Simulation summary

We ran r2SCAN on AlZnMg6 (Amm2, #38) and found that its a-axis length is 4.895 Å, its b lattice parameter is 6.373 Å, its unit cell dimension c is 10.43 Å, its theoretical density is 2.432 g/cm3 and its average nearest-neighbour interatomic distance is 3.010 Å.
When CaCuZnAl (R3m) is calculated with r2SCAN, the volume is 20.0 Å³ per atom.